gaseous HCN, name: hydrogen cyanide; G0W0@ωB97X-D3(BJ)//ωB97X-D3(BJ) (remark: not checked against measurements); vertical ionization energy from occupied level 3 (counted from the HOMO, degenerate levels as one) 20.7 eV; vertical ionization energy from occupied level 4 (counted from the HOMO, degenerate levels as one) 29.1 eV